NiSi₅Zr₆ in #2, dopants on mutually distant sites
functional: DFT-r2SCAN
d_min(Ni–Ni): 4.397 angstrom

LaPd₂Sc in #123, neutral Pd(Sc) center, 32-atom host supercell, chemical potentials taken from the elemental phases
functional: DFT-HSE06
remark: doubtful: it includes the strain energy of another functional's geometry
defect formation energy: 0.69 eV

GaIn₂N₈Sc₅ in #8, neutral In(Sc) center (site 3 of 5), 32-atom host supercell, chemical potentials taken from the elemental phases
functional: DFT-HSE06
remark: doubtful: it includes the strain energy of another functional's geometry
defect formation energy: 4.87 eV

CrMo₂W₆ in #71
functional: DFT-PBEsol
heat of formation: 0.03 eV per atom